Simulation summary

LiMgGa (P-3m1) by r²SCAN, from the optical spectrum → plasma energy of the free electrons 5.33 eV
MgPtSr (Pnma) by r²SCAN, from the optical spectrum → plasma energy of the free electrons 3.79 eV
CuNiSc2 (Fm-3m), wavelength: 800, thickness: 10 by PBE, from the optical spectrum → plasma energy of the free electrons 5.37 eV
HfCu4Be (R3m) by r²SCAN, from the optical spectrum → plasma energy of the free electrons 1.89 eV
Ba3CaIr2O9 (P-3m1) by r²SCAN, from the optical spectrum → plasma energy of the free electrons 1.90 eV
BiNaTl2 (Fm-3m), wavelength: 300, thickness: 10 by PBEsol, from the optical spectrum → plasma energy of the free electrons 2.10 eV
AlAuGa (F-43m) by r²SCAN, from the optical spectrum → plasma energy of the free electrons 8.00 eV
GeMg3Pd3Sb2 (P3m1) by r²SCAN, from the optical spectrum → plasma energy of the free electrons 5.81 eV
SrNb3O6 (P-62m) by r²SCAN, from the optical spectrum → plasma energy of the free electrons 1.92 eV
Li2Pt5Sc2Zr2 (I4/mmm) by r²SCAN, from the optical spectrum → plasma energy of the free electrons 4.59 eV
ordered Sr0.5Ca3.5Pd (Fm-3m) by r²SCAN, from the optical spectrum → plasma energy of the free electrons 3.30 eV
NiSi2Y (Cmcm), wavelength: 633, thickness: 10 by PBEsol, from the optical spectrum → plasma energy of the free electrons 4.77 eV
Bi2Na4Te (I4/mmm) by r²SCAN, from the optical spectrum → plasma energy of the free electrons 5.22 eV
Mg2PdZn (Fm-3m) by r²SCAN, from the optical spectrum → plasma energy of the free electrons 8.22 eV
rock-salt thorium monophosphide by r²SCAN, from the optical spectrum → plasma energy of the free electrons 5.63 eV
CuNiS4 (P21/c) by r²SCAN, from the optical spectrum → plasma energy of the free electrons 3.19 eV
CaCdSb2 (P4/nmm), wavelength: 633, thickness: 10 by r²SCAN+rVV10, from the optical spectrum → plasma energy of the free electrons 4.44 eV
AsN2Th2 (P-3m1) by r²SCAN+rVV10, from the optical spectrum → plasma energy of the free electrons 2.31 eV
Co2KP2 (I4/mmm), wavelength: 633, thickness: 10 by r²SCAN, from the optical spectrum → plasma energy of the free electrons 3.31 eV
CdLiMg (I4mm) by r²SCAN, from the optical spectrum → plasma energy of the free electrons 7.09 eV
RbSc4Se5 (P-6m2) by r²SCAN+rVV10, from the optical spectrum → plasma energy of the free electrons 2.41 eV
CsCl-type RuSi (Pm-3m) by r²SCAN, from the optical spectrum → plasma energy of the free electrons 5.80 eV
Ti2Sn (P63/mmc) by r²SCAN+rVV10, from the optical spectrum → plasma energy of the free electrons 1.69 eV
NbPSe (Immm) by r²SCAN+rVV10, from the optical spectrum → plasma energy of the free electrons 3.01 eV